First-principles data

formula, method, remark, Ec(second layer) - Ec(first layer) [eV]
SrSnO3/LaScO3 on LaScO3(001), a dielectric-dependent hybrid + spin-orbit coupling, this method failed a lab check: barrier for electrons, 2.50